When C15H13IN2OS in P-1 is calculated with r2SCAN+rVV10, the electron density of states mass is 4.7 m_e, the effective density of conduction states at 300 K is 2.5e+20 per cm³, the distance to the next conduction band is 0.09 eV, the hole mass is 7.0 m_e, the hole density of states mass is 6.4 m_e and the effective density of valence states at 300 K is 4.1e+20 per cm³. When La(SH)2Br in P2_1/m, monoclinic is calculated with DFT (r2SCAN), the electron density of states mass is 1.6 m_e, the effective density of conduction states at 300 K is 5e+19 per cm³, the distance to the next conduction band is 0.13 eV, the hole mass is 0.95 m_e, the hole density of states mass is 0.95 m_e and the effective density of valence states at 300 K is 2.3e+19 per cm³. We ran DFT (r2SCAN) on Hg(AsF6)Cl in C2, monoclinic and found that its electron density of states mass is 0.67 m_e, its effective density of conduction states at 300 K is 1.4e+19 per cm³, its distance to the next conduction band is 3.38 eV, its hole mass is 5.8 m_e, its hole density of states mass is 15 m_e and its effective density of valence states at 300 K is 1.5e+21 per cm³. We ran r2SCAN+rVV10 on K2Se2 in P-62m and found that its electron density of states mass is 0.90 m_e, its effective density of conduction states at 300 K is 2.2e+19 per cm³, its distance to the next conduction band is 0.13 eV, its hole mass is 1.7 m_e, its hole density of states mass is 2.9 m_e and its effective density of valence states at 300 K is 1.2e+20 per cm³. When C8H6Br4 in P2_1/c, monoclinic is calculated with r2SCAN+rVV10, the electron density of states mass is 9.3 m_e, the effective density of conduction states at 300 K is 7.1e+20 per cm³, the distance to the next conduction band is 0.00 eV, the hole mass is 2.8 m_e, the hole density of states mass is 5.7 m_e and the effective density of valence states at 300 K is 3.4e+20 per cm³. When CsBePaS4 in P21/m is calculated with r2SCAN+rVV10, the electron density of states mass is 16 m_e, the effective density of conduction states at 300 K is 1.7e+21 per cm³, the distance to the next conduction band is 0.00 eV, the hole mass is 0.61 m_e, the hole density of states mass is 1.7 m_e and the effective density of valence states at 300 K is 5.3e+19 per cm³. We ran r2SCAN+rVV10 on Ca4TeSe3 in P2/c, monoclinic and found that its electron density of states mass is 0.95 m_e, its effective density of conduction states at 300 K is 2.3e+19 per cm³, its distance to the next conduction band is 0.00 eV, its hole mass is 0.67 m_e, its hole density of states mass is 0.70 m_e and its effective density of valence states at 300 K is 1.5e+19 per cm³. We ran r2SCAN+rVV10 on CsTeSe3 in P2_1/c, monoclinic and found that its electron density of states mass is 0.98 m_e, its effective density of conduction states at 300 K is 2.4e+19 per cm³, its distance to the next conduction band is 0.19 eV, its hole mass is 0.45 m_e, its hole density of states mass is 0.61 m_e and its effective density of valence states at 300 K is 1.2e+19 per cm³. We ran DFT (r2SCAN) on K4NaH5 in R-3m, rhombohedral and found that its electron density of states mass is 1.4 m_e, its effective density of conduction states at 300 K is 4.1e+19 per cm³, its distance to the next conduction band is 0.26 eV, its hole mass is 8.9 m_e, its hole density of states mass is 14 m_e and its effective density of valence states at 300 K is 1.4e+21 per cm³. When KMn2Cl6 in C2/m, monoclinic is calculated with r2SCAN+U+rVV10, the electron density of states mass is 5.1 m_e, the effective density of conduction states at 300 K is 2.9e+20 per cm³, the distance to the conduction bottom of the other spin is 3.55 eV, the hole mass is 13 m_e, the hole density of states mass is 9.8 m_e and the effective density of valence states at 300 K is 7.7e+20 per cm³. When K2LiInAs2 in Cmce, orthorhombic is calculated with r2SCAN+rVV10, the electron density of states mass is 0.17 m_e, the effective density of conduction states at 300 K is 1.7e+18 per cm³, the distance to the next conduction band is 0.41 eV, the hole mass is 0.78 m_e, the hole density of states mass is 1.6 m_e and the effective density of valence states at 300 K is 5.2e+19 per cm³. When Sr2WMoO6 in P2_1/c, monoclinic is calculated with r2SCAN+U, the electron density of states mass is 4.3 m_e, the effective density of conduction states at 300 K is 2.2e+20 per cm³, the distance to the next conduction band of its spin is 0.02 eV, the hole mass is 2.4 m_e, the hole density of states mass is 4.1 m_e and the effective density of valence states at 300 K is 2.1e+20 per cm³. When GaAlN2 in Pmc2_1, orthorhombic is calculated with DFT (r2SCAN), the electron density of states mass is 0.26 m_e, the effective density of conduction states at 300 K is 3.3e+18 per cm³, the distance to the next conduction band is 2.08 eV, the hole mass is 1.8 m_e, the hole density of states mass is 2.8 m_e and the effective density of valence states at 300 K is 1.2e+20 per cm³. When SrLaPSe in R3m, rhombohedral is calculated with r2SCAN+rVV10, the electron density of states mass is 1.0 m_e, the effective density of conduction states at 300 K is 2.7e+19 per cm³, the distance to the next conduction band is 1.85 eV, the hole mass is 0.99 m_e, the hole density of states mass is 1.5 m_e and the effective density of valence states at 300 K is 4.6e+19 per cm³. We ran r2SCAN+rVV10 on Fr2LiYBr6 in Fm-3m and found that its electron density of states mass is 4.1 m_e, its effective density of conduction states at 300 K is 2.1e+20 per cm³, its distance to the next conduction band is 0.00 eV, its hole mass is 1.7 m_e, its hole density of states mass is 6.8 m_e and its effective density of valence states at 300 K is 4.4e+20 per cm³. We ran r2SCAN+U+rVV10 on MnTiCl6 in P-31m, trigonal and found that its electron density of states mass is 16 m_e, its effective density of conduction states at 300 K is 1.6e+21 per cm³, its distance to the next conduction band of its spin is 0.12 eV, its hole mass is 10 m_e, its hole density of states mass is 10 m_e and its effective density of valence states at 300 K is 7.9e+20 per cm³.